Calculated properties

1. O2 on 1/4 ML O/Rh(111) under -2% lattice strain: the mean of r2SCAN and BEEF-vdW Ea for O2 dissociation 0.00 eV, reaction energy for dissociative O2 adsorption -2.48 eV, WF before O2 adsorption 5.95 eV